[r²SCAN] non-crystalline In–Ga–Zn oxide with [In]:[Ga]:[Zn] = 1:2:1, O atom (bonded to 1 In and 2 Ga at 1.85 to 2.13 Å), quenched sample no. 7, free of defects (remark: such values missed their lab check; a learned potential made the glass): quadrupole coupling C_Q of ¹⁷O = 4.47 MHz, field-gradient asymmetry η = 0.80
[HSE06 on r²SCAN geometries] amorphous GaZnO_x (Ga/Zn = 2/1), O atom (bonded to 2 Ga and 1 Zn; 3.18 Å from the defect) at an O vacancy (charge +2; the missing O was bonded to 2 Ga and 1 Zn; nearest metals Ga at 2.3 Å, Zn at 2.3 Å, Ga at 2.4 Å, Ga at 3.1 Å and Ga at 3.4 Å) (remark: such values missed their lab check; a learned potential made the glass): quadrupole coupling C_Q of ¹⁷O = 5.45 MHz
[r²SCAN] amorphous In-Ga oxide (In:Ga = 2:1), O atom (bonded to 3 In and 1 Ga at 2.00 to 2.24 Å) (the lower in coupling of 2 such), defect-free, quenched sample 3 (remark: such values missed their lab check; a learned potential made the glass): quadrupole coupling C_Q of ¹⁷O = -1.90 MHz, field-gradient asymmetry η = 0.23
[HSE06 on r²SCAN geometries] amorphous InZnO_x (In/Zn = 5/1), O atom (bonded to 3 In and 1 Zn at 2.05 to 2.35 Å), quenched sample no. 7, free of defects (remark: such values missed their lab check; a learned potential made the glass): quadrupole coupling C_Q of ¹⁷O = 1.99 MHz